DFT results

* amorphous SiO2 with 4.1 OH per nm², etch step (*O)Si(OH)3 + H3PO4(g) → *OH + Si(OH)3(OPO(OH)2)(g) (H3PO4 breaking the last Si-O back bond; once the site has reacted with 2 H2O), at the Si that starts bonded to O at 1.61, O at 1.61, O at 1.63 and O at 1.65 Å, whose 1.63 Å bond breaks, 1.45 nm² cell: HSE06-D3(BJ)//r²SCAN+rVV10 (remark: not checked against measurements; one patch of a glass that a learned potential made; one site of one small amorphous model; the surface is metastable, as it has a lower form) adsorption energy before reaction (negative if bound) -1.60 eV, reaction energy (from the separated reactants to the separated products) 0.47 eV, reaction energy (from the separated reactants to the adsorbed products, before desorption) -0.79 eV, desorption energy of the gaseous product 1.25 eV
* 6-layer WSe₂ slab with the stacking sequence AbA BcB CaC AbA BcB CaC, anion positions in capital letters, lowest atomic plane first: HSE06 on r²SCAN+rVV10 geometries (remark: not checked against measurements) share of the valence band maximum on layer 6 from the bottom 14 %, conduction band minimum relative to the vacuum above (at 0.56 of the way from Γ to K) -3.749 eV, share of the conduction band minimum on layer 1 from the bottom 22 %, share of the conduction band minimum on layer 2 from the bottom 36 %, share of the conduction band minimum on layer 3 from the bottom 27 %, share of the conduction band minimum on layer 4 from the bottom 12 %